| compound | symmetry | system | method | result |
|---|---|---|---|---|
| CZTS | Fmm2, #42 | - | r2SCAN meta-GGA | calculated band gap 0.37 eV |
| Na2AuCoO4 | Pm, #6 | at 4 GPa | r2SCAN meta-GGA | magnetic moment 0.00 μB per atom |